We ran r²SCAN on K3Pu2O5F2 (I4/mmm) and found that its net magnetic moment μ is 0.00 μ_B/atom.